DFT results

Compound	Symmetry	Method	Bulk modulus [GPa]
Sc5Ga3N8	Pmmm, #47	PBEsol	208
Zr2NiSi	P21/m, #11	MACE-MPA-0 (machine-learned potential)	125
ZnAl3	P-6m2	HISS	79
In3Ga2AlP6	Pmm2	PET-OMat-S (machine-learned potential)	67